Relaxed structures from a DFT study of Ta on Ga's site in InGaAs2 (P-4m2)

They can include metastable forms and reference structures, such as a clean host or a free molecule. Learned potentials proposed many of the starting structures, and made any amorphous part.

A periodic cell (As108Ga53In54Ta, charge +1, net moment 1 μB), relaxed in HSE06:
216
Lattice="12.459 -12.459 0 12.459 12.459 0 0 0 17.7673" pbc="T T T"
In 8.315 -0.002 0.003
In 20.756 -0.001 0.003
In 8.316 4.159 0.003
In 20.755 4.159 0.003
As 12.406 -10.377 1.615
As 8.302 -6.225 1.594
As 12.45 -6.215 1.592
As 16.621 -6.215 1.592
As 4.161 -2.088 1.591
As 8.31 -2.077 1.594
As 12.458 -2.071 1.592
As 16.613 -2.071 1.592
As 20.761 -2.076 1.594
As 4.206 2.082 1.616
As 8.336 2.079 1.593
As 12.465 2.078 1.591
As 16.606 2.078 1.591
As 20.734 2.079 1.593
As 8.31 6.234 1.594
As 12.458 6.227 1.591
As 16.613 6.227 1.591
As 12.451 10.371 1.591
Ga 14.535 -6.164 2.934
Ga 14.535 10.307 2.935
Ga 10.373 -6.222 2.961
Ga 6.239 -2.09 2.961
Ga 10.385 -2.076 2.961
Ga 14.536 -2.061 2.955
Ga 18.686 -2.076 2.961
Ta 2.076 2.068 2.957
Ga 6.298 2.074 2.988
Ga 10.402 2.073 2.968
Ga 14.535 2.073 2.961
Ga 18.669 2.073 2.968
Ga 22.773 2.074 2.988
Ga 6.239 6.237 2.961
Ga 10.386 6.223 2.961
Ga 14.535 6.205 2.953
Ga 18.685 6.223 2.961
Ga 10.373 10.369 2.961
As 10.371 -8.299 4.332
As 14.536 -8.264 4.3
As 6.232 -4.16 4.329
As 10.381 -4.151 4.329
As 18.69 -4.151 4.329
As 14.535 -4.126 4.33
As 2.077 -0.057 4.305
As 6.242 -0.011 4.331
As 10.386 -0.002 4.332
As 14.536 0.003 4.331
As 18.685 -0.002 4.332
As 22.83 -0.011 4.331
As 14.535 4.143 4.331
As 6.241 4.16 4.332
As 10.385 4.151 4.331
As 18.685 4.151 4.331
As 10.38 8.3 4.329
As 14.536 8.27 4.33
In 12.432 -8.304 5.938
In 8.306 -4.151 5.925
In 12.456 -4.142 5.92
In 16.615 -4.142 5.92
In 4.182 0.003 5.938
In 8.317 -0.002 5.934
In 12.461 0.002 5.927
In 16.61 0.003 5.927
In 20.754 -0.002 5.934
In 24.889 0.003 5.938
In 4.18 4.155 5.939
In 8.317 4.158 5.934
In 12.461 4.154 5.927
In 16.61 4.154 5.926
In 20.754 4.158 5.934
In 8.306 8.308 5.925
In 12.455 8.298 5.919
In 16.616 8.298 5.919
As 12.465 -10.38 7.52
As 8.303 -6.224 7.521
As 12.462 -6.22 7.513
As 16.608 -6.219 7.514
As 4.15 -2.083 7.512
As 8.309 -2.078 7.521
As 12.46 -2.074 7.521
As 16.612 -2.074 7.521
As 20.762 -2.078 7.521
As 4.147 2.079 7.521
As 8.308 2.079 7.52
As 12.459 2.079 7.52
As 16.612 2.079 7.52
As 20.763 2.079 7.519
As 8.309 6.235 7.521
As 12.459 6.231 7.52
As 16.611 6.231 7.52
As 12.462 10.376 7.512
Ga 10.38 -6.233 8.884
Ga 14.536 -6.233 8.886
Ga 2.077 -2.078 8.884
Ga 6.232 -2.078 8.883
Ga 10.385 -2.08 8.889
Ga 14.535 -2.08 8.887
Ga 18.686 -2.08 8.889
Ga 2.077 2.074 8.895
Ga 6.234 2.074 8.886
Ga 10.385 2.074 8.887
Ga 14.536 2.074 8.886
Ga 18.686 2.074 8.887
Ga 22.836 2.074 8.886
Ga 6.232 6.226 8.884
Ga 10.384 6.228 8.888
Ga 14.535 6.228 8.886
Ga 18.686 6.227 8.888
Ga 10.38 10.381 8.883
As 10.384 -8.308 10.25
As 6.227 -0.002 10.249
As 22.844 -0.002 10.249
As 14.536 -8.307 10.253
As 6.226 -4.153 10.252
As 10.384 -4.158 10.253
As 14.535 -4.158 10.252
As 18.687 -4.157 10.253
As 2.077 -0.003 10.253
As 10.382 -0.002 10.253
As 14.536 -0.002 10.252
As 18.689 -0.002 10.253
As 6.227 4.151 10.25
As 10.382 4.151 10.253
As 14.536 4.152 10.252
As 18.688 4.151 10.253
As 10.386 8.307 10.252
As 14.536 8.307 10.251
In 8.307 -8.306 11.843
In 12.458 -8.303 11.845
In 4.151 -4.151 11.846
In 8.305 -4.152 11.845
In 12.459 -4.152 11.846
In 16.611 -4.152 11.846
In -0.001 0 11.845
In 4.154 0 11.845
In 8.305 0.002 11.844
In 12.46 0.002 11.845
In 16.612 0.002 11.845
In 20.766 0.003 11.844
In 4.154 4.156 11.845
In 8.305 4.153 11.843
In 12.46 4.154 11.845
In 16.611 4.154 11.845
In 8.307 8.307 11.845
In 12.46 8.309 11.846
As 12.459 -10.381 13.438
As 8.308 -6.23 13.438
As 12.459 -6.229 13.441
As 16.612 -6.229 13.441
As 4.152 -2.073 13.441
As 8.303 -2.074 13.438
As 12.459 -2.074 13.438
As 16.612 -2.074 13.438
As 20.768 -2.074 13.438
As 4.153 2.078 13.438
As 8.303 2.078 13.44
As 12.458 2.078 13.439
As 16.613 2.078 13.439
As 20.769 2.078 13.44
As 8.304 6.229 13.438
As 12.459 6.231 13.437
As 16.612 6.231 13.437
As 12.46 10.386 13.441
Ga 10.385 -10.386 14.805
Ga 10.383 -6.229 14.805
Ga 14.535 -6.227 14.804
Ga 6.229 -2.082 14.806
Ga 10.381 -2.077 14.801
Ga 14.536 -2.077 14.802
Ga 18.69 -2.077 14.801
Ga 2.077 2.072 14.795
Ga 6.227 2.073 14.805
Ga 10.382 2.073 14.803
Ga 14.536 2.073 14.803
Ga 18.689 2.074 14.803
Ga 6.228 6.23 14.805
Ga 10.382 6.224 14.801
Ga 14.535 6.223 14.802
Ga 18.689 6.225 14.801
Ga 10.383 10.377 14.806
Ga 14.535 10.374 14.804
As 10.374 -8.31 16.177
As 14.536 -8.314 16.169
As 6.233 -4.158 16.169
As 10.379 -4.152 16.169
As 14.535 -4.153 16.171
As 18.692 -4.152 16.169
As 2.077 0.002 16.171
As 6.237 0 16.177
As 10.383 -0.002 16.17
As 14.536 -0.002 16.17
As 18.688 -0.002 16.17
As 22.834 0 16.177
As 6.238 4.149 16.177
As 10.383 4.15 16.17
As 14.535 4.15 16.17
As 18.687 4.15 16.17
As 10.379 8.301 16.169
As 14.535 8.301 16.17
In 12.459 -8.274 17.75
In 16.612 -8.274 17.75
In 8.305 -4.151 17.765
In 12.456 -4.139 17.756
In 16.615 -4.139 17.756
In 4.153 -0.026 17.752
In 12.46 0.003 17.763
In 16.611 0.003 17.763
In 12.46 4.152 17.762
In 16.611 4.153 17.762
In 8.306 8.308 17.765
In 12.456 8.295 17.756
In 16.615 8.295 17.756
In 12.459 12.433 17.752

A periodic cell (As108Ga53In54Ta, charge +2), relaxed in HSE06:
216
Lattice="12.459 -12.459 0 12.459 12.459 0 0 0 17.7673" pbc="T T T"
In 8.295 -8.297 0
In 8.315 -0.006 0.001
In 20.755 -0.005 0.001
In 8.316 4.163 0
As 12.441 -10.378 1.613
As 8.3 -6.225 1.593
As 12.445 -6.217 1.594
As 16.626 -6.217 1.594
As 4.166 -2.087 1.592
As 8.311 -2.078 1.593
As 12.458 -2.071 1.593
As 16.613 -2.071 1.593
As 20.76 -2.078 1.593
As 4.17 2.081 1.614
As 8.325 2.079 1.586
As 12.461 2.078 1.592
As 16.609 2.078 1.592
As 20.745 2.079 1.586
As 8.312 6.234 1.593
As 12.458 6.227 1.592
As 16.612 6.227 1.592
As 12.446 10.372 1.592
Ga 14.535 -6.148 2.909
Ga 14.535 10.295 2.909
Ga 10.365 -6.214 2.961
Ga 6.246 -2.097 2.96
Ga 10.386 -2.076 2.961
Ga 14.535 -2.064 2.952
Ga 18.685 -2.075 2.961
Ta 2.076 2.066 2.952
Ga 6.315 2.075 3.014
Ga 10.398 2.073 2.97
Ga 14.535 2.073 2.961
Ga 18.673 2.073 2.97
Ga 22.756 2.075 3.014
Ga 6.247 6.245 2.961
Ga 10.386 6.223 2.96
Ga 14.535 6.211 2.952
Ga 18.684 6.223 2.96
Ga 10.366 10.362 2.96
As 10.372 -8.293 4.33
As 14.536 -8.31 4.297
As 6.233 -4.161 4.33
As 10.38 -4.149 4.331
As 14.535 -4.137 4.337
As 18.691 -4.149 4.331
As 2.077 -0.016 4.309
As 6.24 -0.016 4.329
As 10.385 -0.002 4.33
As 14.535 0 4.33
As 18.685 -0.002 4.33
As 22.831 -0.016 4.329
As 14.535 4.148 4.33
As 6.24 4.166 4.33
As 10.385 4.151 4.33
As 18.685 4.151 4.33
As 10.379 8.298 4.33
As 14.535 8.284 4.336
In 4.16 -4.161 5.921
In 8.306 -4.151 5.927
In 12.452 -4.14 5.923
In 16.619 -4.14 5.923
In 8.323 0 5.937
In 12.462 0.004 5.927
In 16.609 0.004 5.927
In 20.747 0 5.937
In 8.324 4.157 5.937
In 12.462 4.154 5.927
In 16.609 4.154 5.927
In 20.747 4.157 5.937
In 8.306 8.308 5.927
In 12.451 8.298 5.921
In 12.408 -8.311 5.96
In 4.205 0.01 5.96
In 24.866 0.01 5.96
In 4.204 4.148 5.96
As 12.462 -10.38 7.538
As 8.304 -6.224 7.52
As 12.466 -6.218 7.515
As 16.605 -6.218 7.515
As 4.147 -2.084 7.515
As 8.307 -2.077 7.52
As 12.46 -2.072 7.52
As 16.611 -2.072 7.52
As 20.763 -2.077 7.52
As 4.15 2.079 7.539
As 8.309 2.079 7.521
As 12.46 2.079 7.519
As 16.611 2.079 7.519
As 20.761 2.079 7.521
As 8.308 6.235 7.52
As 12.46 6.231 7.519
As 16.611 6.231 7.519
As 12.465 10.375 7.515
Ga 10.377 -6.234 8.885
Ga 14.535 -6.232 8.892
Ga 2.076 -2.078 8.891
Ga 6.235 -2.077 8.885
Ga 10.385 -2.078 8.888
Ga 14.535 -2.078 8.887
Ga 18.686 -2.078 8.888
Ga 22.836 -2.077 8.885
Ga 2.076 2.074 8.91
Ga 6.246 2.075 8.898
Ga 10.388 2.074 8.889
Ga 14.535 2.074 8.886
Ga 18.682 2.074 8.889
Ga 22.825 2.075 8.898
Ga 6.235 6.225 8.885
Ga 10.385 6.226 8.887
Ga 14.535 6.226 8.886
Ga 18.686 6.227 8.887
As 6.227 -4.153 10.25
As 10.385 8.306 10.25
As 10.381 -8.306 10.253
As 14.535 -8.305 10.257
As 10.383 -4.157 10.25
As 14.535 -4.155 10.252
As 18.688 -4.157 10.25
As 2.076 -0.005 10.257
As 6.231 -0.003 10.253
As 10.383 -0.002 10.253
As 14.535 -0.002 10.252
As 18.687 -0.002 10.253
As 22.84 -0.003 10.253
As 6.231 4.153 10.253
As 10.384 4.152 10.253
As 14.535 4.152 10.251
As 18.687 4.152 10.253
As 14.535 8.305 10.25
In 8.302 -8.305 11.845
In 12.455 -8.301 11.845
In 8.305 -4.152 11.845
In 12.458 -4.147 11.844
In 16.613 -4.147 11.844
In 4.156 -0.003 11.845
In 8.309 0.001 11.846
In 12.46 0.004 11.845
In 16.61 0.003 11.845
In 20.761 0.001 11.846
In 4.156 4.158 11.845
In 8.309 4.154 11.845
In 12.461 4.153 11.845
In 16.61 4.153 11.845
In 8.307 8.307 11.845
In 12.459 8.304 11.844
In 16.612 8.304 11.844
In 12.455 12.456 11.845
As 12.456 -10.381 13.433
As 8.308 -6.23 13.44
As 12.457 -6.226 13.438
As 16.613 -6.226 13.438
As 4.154 -2.077 13.438
As 8.304 -2.075 13.44
As 12.458 -2.073 13.438
As 16.612 -2.073 13.438
As 20.767 -2.075 13.44
As 4.155 2.078 13.433
As 8.304 2.078 13.44
As 12.458 2.078 13.439
As 16.612 2.078 13.439
As 20.767 2.078 13.44
As 8.304 6.229 13.44
As 12.458 6.23 13.437
As 16.612 6.23 13.437
As 12.458 10.382 13.438
Ga 10.384 -10.386 14.799
Ga 10.385 -6.227 14.804
Ga 14.535 -6.216 14.792
Ga 18.686 -6.227 14.804
Ga 6.227 -2.085 14.804
Ga 10.383 -2.077 14.802
Ga 14.535 -2.073 14.801
Ga 18.688 -2.077 14.802
Ga 2.076 2.072 14.78
Ga 6.227 2.073 14.799
Ga 10.383 2.074 14.803
Ga 14.535 2.073 14.803
Ga 18.688 2.073 14.803
Ga 10.383 6.224 14.802
Ga 14.535 6.219 14.8
Ga 18.688 6.224 14.801
Ga 10.385 10.374 14.804
Ga 14.535 10.362 14.792
As 10.372 -8.314 16.175
As 14.535 -8.312 16.151
As 6.232 -4.158 16.17
As 10.379 -4.154 16.171
As 14.535 -4.151 16.17
As 18.691 -4.154 16.171
As 2.076 -0.001 16.152
As 6.239 0.003 16.174
As 10.383 -0.001 16.171
As 14.535 -0.001 16.171
As 18.687 -0.001 16.171
As 22.832 0.003 16.174
As 6.24 4.145 16.175
As 14.535 4.149 16.171
As 10.384 4.15 16.171
As 18.687 4.15 16.171
As 10.38 8.301 16.17
As 14.535 8.299 16.169
In 12.465 -8.251 17.729
In 16.605 -8.251 17.729
In 4.147 -0.049 17.73
In 12.465 12.41 17.73
In 8.305 -4.152 17.762
In 12.457 -4.133 17.754
In 16.614 -4.133 17.754
In 12.461 0.004 17.763
In 16.61 0.004 17.763
In 12.461 4.151 17.762
In 16.61 4.151 17.762
In 8.306 8.308 17.762
In 12.457 8.288 17.753
In 16.613 8.288 17.753
